NiSi₂ (No. 225) / r²SCAN + defect scattering theory (remark: not checked against measurements; this defect holds the excess only above a site fraction of about 8e-03 at 400 °C; the real crystal may never be dilute in its defects) / Δρ0 per at.% excess Ni, Ni_Si antisite-compensated, dilute limit: 14.3 μΩ-cm
Ni₃Si (No. 221) / r²SCAN + defect scattering theory (remark: not checked against measurements; it's magnetic in only some functionals) / Δρ0 per at.% excess Ni, Ni_Si antisite-compensated, dilute limit: 61.1 μΩ-cm